Q: What does optB88-vdW//rev-vdW-DF2 give for SiH2OC(CH3)(CHC(CH3)(O)) adsorption on Ni/Si-terminated NiSi(111) (remark: the same calculation in rev-vdW-DF2 missed its lab check)?
A: The E_form using CH4, H2O, SiH4 and H2 gases as references is 2.34 eV.

Q: What does rev-vdW-DF2 give for the H adatom on F-precovered, Al-terminated RuAl(100) (14.9 F/nm²) (lateral cell area: 1.07 nm²) (remark: this method missed its lab check on clean surfaces; the surface itself rearranges)?
A: The formation energy referenced to gas-phase H2 is -0.40 eV and the ΔE_ads relative to the clean surface (positive = weaker adsorption) is -0.21 eV.

Q: What does RPBE//rev-vdW-DF2 give for adsorbed cyclo[C(CH2CH3)(SiH2)CHCHCHCH] on the Si-terminated IrSi(011) surface (axes b < a < c) (remark: the same calculation in rev-vdW-DF2 missed its lab check)?
A: The formation energy taking CH4(g), SiH4(g) and H2(g) as reference states is 7.11 eV.

Q: What does rev-vdW-DF2 give for CN on MnP-type RhSi(011), Si-terminated, in the b < a < c axis setting (remark: this method missed its lab check)?
A: The formation energy taking CH4(g), NH3(g) and H2(g) as reference states is 2.50 eV.

Task: estimate the rev-vdW-DF2 result for the CCCC adsorbate on the Al/Rh-terminated RhAl(110) facet (remark: this method missed its lab check).
Answer: reaction energy of formation from gaseous CH4 and gaseous H2 7.96 eV

Task: estimate the optB88-vdW//rev-vdW-DF2 result for NH adsorbed on the Si-terminated (112) surface of tetragonal MoSi2 (remark: the same calculation in rev-vdW-DF2 missed its lab check).
Answer: reaction energy of formation from gaseous NH3 and gaseous H2 -0.67 eV

Q: What does rev-vdW-DF2 give for Ti(cyclo[CCHCHCHCH]) adsorbed on N/Ti-terminated TiN(100) (remark: this method missed its lab check)?
A: The formation energy (reference species: Ti(s), CH4(g), H2(g)) is 5.93 eV.

Q: What does RPBE//rev-vdW-DF2 give for the Al(CH3)2 adsorbate on Co(0001) (remark: the same calculation in rev-vdW-DF2 missed its lab check)?
A: The formation energy (reference species: Al(s), CH4(g), H2(g)) is 0.92 eV.

Q: What does HSE06 (relaxed in HSE06) give for F_O in amorphous Ga-Zn oxide (Ga:Zn = 1:2) (EF at CBM, vs. ½F2 and ½O2, original O-site coordination: 1 Ga (1.82 Å) + 2 Zn (1.92, 1.99 Å)) (remark: a learned potential made the glass; not checked against measurements; one site in one model; includes a lasting rearrangement of the glass)?
A: The defect formation energy, q = -1 is 0.64 eV.

Task: estimate the HSE06 result for an interstitial N2 molecule in amorphous In-Ga-Zn oxide (In:Ga:Zn = 2:1:3) (at a site beside a void where it rests at charge 0 as an N2 molecule, with N bonded to no metal, and N bonded to Zn at 2.20 Å, Fermi level at the conduction band minimum, against N2 gas) (remark: a learned potential made the glass; not checked against measurements; without dispersion; one site in one model).
Answer: defect formation energy, q = 0 1.79 eV

Q: What does RPBE//rev-vdW-DF2 give for adsorbed H atom on CH2CHCH2-precovered Rh(111), CH2CHCH2 precoverage 3.0 × 10¹⁴ cm⁻² (lateral cell area: 1.01 nm²) (remark: the same calculation in rev-vdW-DF2 missed its lab check on clean surfaces)?
A: The formation energy referenced to gas-phase H2 is -0.31 eV and the ΔE_ads relative to the clean surface (positive = weaker adsorption) is 0.06 eV.

Q: What does DD-PBE0 give for Cl_O in amorphous In-Zn oxide (In:Zn = 5:1) (EF at CBM, vs. ½Cl2 and ½O2, original O-site coordination: 1 Zn (1.93 Å) + 2 In (2.10, 2.14 Å)) (remark: a learned potential made the glass; not checked against measurements; one site in one model)?
A: The defect formation energy, q = +1 is 0.70 eV.

Q: What does r2SCAN+rVV10//rev-vdW-DF2 give for CHCHCHCC(ads) on β-Mo2N(001) (Mo/N-term.) (remark: the same calculation in rev-vdW-DF2 missed its lab check)?
A: The reaction energy of formation from gaseous CH4 and gaseous H2 is 5.11 eV.

Task: estimate the optB88-vdW//rev-vdW-DF2 result for the COH adsorbate on Cu(111) (remark: the same calculation in rev-vdW-DF2 missed its lab check).
Answer: formation energy taking CH4(g), H2O(g) and H2(g) as reference states 2.82 eV

Q: What does HISS give for missing O atom near the interface of amorphous HfO2 with amorphous InGa3Zn2O8 (4.2 Å from interface 2 in a-HfO2, coordinated by 3 Hf, EF at the a-InGa3Zn2O8 VBM, chemical potential referenced to O2 molecules) (remark: one site in one model; not converged with the cell's size; a lower structure may be missing; not checked against measurements)?
A: The formation energy (q = +2) is -2.39 eV.

Q: What does r2SCAN+rVV10//rev-vdW-DF2 give for the SiClCH3 adsorbate on Ni(111) (remark: the same calculation in rev-vdW-DF2 missed its lab check)?
A: The E_form using CH4, SiH4, HCl and H2 gases as references is -2.16 eV.

Q: What does HSE06 (relaxed in HSE06) give for N occupying the oxygen site in a-InGaZnO4 (original O coordination: 1 Zn at 1.97 Å, 1 Ga at 2.01 Å, 2 In at 2.11 and 2.54 Å, electron chemical potential at the CBM, referred to half a molecule each of N2 and O2) (remark: a learned potential made the glass; not checked against measurements, and a related check on crystals missed; one site in one model)?
A: The defect formation energy, q = +1 is 5.82 eV, the defect formation energy, q = 0 is 4.82 eV and the defect formation energy, q = -1 is 4.04 eV.

Q: What does optB88-vdW//rev-vdW-DF2 give for SiHCl2 on the Si-terminated PtSi(011) surface (axes b < a < c) (remark: the same calculation in rev-vdW-DF2 missed its lab check)?
A: The formation energy taking HCl(g), SiH4(g) and H2(g) as reference states is -2.72 eV.

Task: estimate the rev-vdW-DF2 result for cyclo[CCHCHCHCH] adsorbed on Al-terminated γ-TiAl(110) (remark: this method missed its lab check).
Answer: reaction energy of formation from gaseous CH4 and gaseous H2 5.81 eV

Q: What does HISS give for an O vacancy near the interface of SiO2 on the polar faces of GaN (1.2 Å into the amorphous SiO2 from interface 1, the Ga face, (0001), of GaN against SiO2, at a site bonded to 1 Ga + 1 Si, Fermi level at the VBM of GaN, against O2 molecules) (remark: one site in one model; not checked against measurements)?
A: The formation energy (q = +2) is -0.31 eV, the formation energy (q = +1) is 2.76 eV and the formation energy (q = 0) is 5.48 eV.

Q: What does rev-vdW-DF2 give for the CH2CCHC adsorbate on Ru(0001) (remark: this method missed its lab check)?
A: The reaction energy of formation from gaseous CH4 and gaseous H2 is 3.34 eV.

Q: What does RPBE//rev-vdW-DF2 give for CoCl* on Co/Si-terminated CoSi(100) with Si* preadsorbed at 15.4 nm⁻² (lateral cell area: 1.17 nm²) (remark: the same calculation in rev-vdW-DF2 missed its lab check on clean surfaces)?
A: The formation energy (reference species: Co(s), HCl(g), H2(g)) is -0.95 eV and the ΔE_ads relative to the clean surface (positive = weaker adsorption) is -0.37 eV.

Task: estimate the r²SCAN result for Cl_O in amorphous In-Zn oxide (In:Zn = 2:1) (on a fourfold O site with Zn (2.07, 2.10 Å) and In (2.17, 2.32 Å) neighbors in the pristine host, Fermi energy at the conduction band edge, with respect to ½Cl2 and ½O2) (remark: a learned potential made the glass; not checked against measurements; one site in one model).
Answer: defect formation energy, q = +1 0.34 eV

Q: What does HISS give for N on O's site in amorphous In-Ga-Zn oxide (In:Ga:Zn = 2:3:1) (at an O site originally bonded to Ga at 1.95 Å, Ga at 2.12 Å, In at 2.13 Å, In at 2.30 Å, Fermi level at the conduction band minimum, against ½N2 and ½O2) (remark: a learned potential made the glass; not checked against measurements, and a related check on crystals missed; one site in one model)?
A: The defect formation energy, q = +1 is 6.28 eV and the defect formation energy, q = -1 is 3.30 eV.

Task: estimate the r2SCAN+rVV10//rev-vdW-DF2 result for AlH(Me-amd) adsorbed on Al/Co-terminated CoAl(110) (Me-amd: N,N'-dimethylacetamidinate) (remark: the same calculation in rev-vdW-DF2 missed its lab check; the slab's lower magnetic state isn't used).
Answer: formation energy relative to Al(s), CH4(g), NH3(g) and H2(g) 1.28 eV

Task: estimate the HSE06 (relaxed in HSE06) result for an interstitial O2 in amorphous InGaZnO_x (In:Ga:Zn = 3:2:1) (void-adjacent site where it sits as triplet O2 in charge state 0, neither O bonded to a metal, EF at the CBM, relative to O2 gas) (remark: a learned potential made the glass; not checked against measurements, and a related check on crystals missed; without dispersion; one site in one model).
Answer: defect formation energy, q = 0 1.36 eV, defect formation energy, q = -1 0.71 eV and defect formation energy, q = -2 0.69 eV

Task: estimate the DD-PBE0 result for N_O in amorphous In-Ga-Zn-O (In:Ga:Zn = 1:1:4) (on a fourfold O site with Zn (1.97, 1.97 Å) and In (2.08, 2.48 Å) neighbors in the pristine host, Fermi energy at the conduction band edge, with respect to ½N2 and ½O2) (remark: a learned potential made the glass; not checked against measurements, and a related check on crystals missed; one site in one model).
Answer: defect formation energy, q = +1 5.70 eV and defect formation energy, q = -1 3.55 eV

Q: What does DD-PBE0 give for Cl_O in amorphous Ga-Zn oxide (Ga:Zn = 1:5) (EF = EC, relative to ½Cl2 and ½O2, O site with Zn neighbors at 1.96, 2.00, 2.02 and 2.03 Å in the pristine host) (remark: a learned potential made the glass; not checked against measurements; one site in one model)?
A: The defect formation energy, q = +1 is 1.77 eV.

Task: estimate the optB88-vdW//rev-vdW-DF2 result for the SiH2I adsorbate on Mo(321) (remark: the same calculation in rev-vdW-DF2 missed its lab check; some starts fell apart, so it may be short-lived).
Answer: formation energy taking SiH4(g), HI(g) and H2(g) as reference states -2.68 eV

Q: What does r²SCAN give for interstitial H near the interface of Hf0.5Zr0.5O2/SiO2 on Si(001) (1.0 Å into the Si from interface 1, the upper (001) face of Si against SiO2, bonded to 2 Si at charge +1, bonded to 1 Si at charge -1, Fermi level at the VBM of Si, against H2 molecules) (remark: one site in one model; not converged with the cell's size; its depth differs with its charge; not checked against measurements)?
A: The formation energy (q = -1) is 1.62 eV.

Q: What does rev-vdW-DF2 give for SiH3SiH2SiH2 on CH2CHCH2-covered, Si-terminated CoSi2(111) (CH2CHCH2 coverage 6.3 nm⁻²) (lateral cell area: 1.12 nm²) (remark: this method missed its lab check on clean surfaces; the surface itself rearranges; the layer rearranges into a higher form than its reference, and a lower one may exist; an adsorbed state may be short-lived; the search may have missed a lower arrangement of the layer)?
A: The reaction energy of formation from gaseous SiH4 and gaseous H2 is 0.90 eV.

Q: What does optB88-vdW//rev-vdW-DF2 give for cyclo[CH(SiI)CHCHCHCH] adsorbed on Si-terminated NiSi2(111) (remark: the same calculation in rev-vdW-DF2 missed its lab check)?
A: The E_form using HI, SiH4, CH4 and H2 gases as references is 3.83 eV.